niobium trisulfide-I (P-1), Ti-on-Nb substitution (site 2 of 2), 1 in 8 / r²SCAN+D3(BJ)+SOC (remark: doubtful: it includes the strain energy of another functional's geometry) / substitution energy E<sub>sub</sub> -0.5 eV
Ti5Si4 (P41212), Al substituting for Si (site 2 of 2), 1 in 16 / DFT-PBEsol / substitution energy E<sub>sub</sub> 1.4 eV
SrMg6Zn4 (P-6m2), Ca substituting for Mg (12-fold site), 1 in 18 / optPBE-vdW (remark: doubtful: it includes the strain energy of another functional's geometry) / substitution energy E<sub>sub</sub> 0.1 eV
9R-BaRuO3 (R-3m), Cd substituting for Ru (site 2 of 2), 1 in 6 / PET-OMAD-S (machine-learned potential) / substitution energy E<sub>sub</sub> 1.1 eV